Calculated properties

hexagonal LiIr in P-6m2 ((10-10) single crystal, transport along [-12-10], fully diffuse surface scattering (p = 0)) was studied in r2SCAN + a Boltzmann size-effect model (remark: not checked against measurements; its bulk resistivity comes from a calculation that missed its lab check), where its line resistivity at 295 K (5 nm CD, aspect ratio 1) equals 11.5 micro-ohm cm, its line resistivity at 295 K (10 nm CD, aspect ratio 1) equals 9.19 micro-ohm cm and its line resistivity at 295 K (20 nm CD, aspect ratio 1) equals 7.81 micro-ohm cm.
C14 ScOs2 ((0001) single crystal, in-plane transport perpendicular to [11-20], fully diffuse surface scattering (p = 0)) was studied in r2SCAN + a Boltzmann size-effect model (remark: not checked against measurements; its bulk resistivity comes from a calculation that missed its lab check; the mean free path is too short for Boltzmann transport to be reliable), where its line resistivity at 295 K (5 nm CD, aspect ratio 1) equals 137 micro-ohm cm, its line resistivity at 295 K (10 nm CD, aspect ratio 1) equals 120 micro-ohm cm and its line resistivity at 295 K (20 nm CD, aspect ratio 1) equals 112 micro-ohm cm.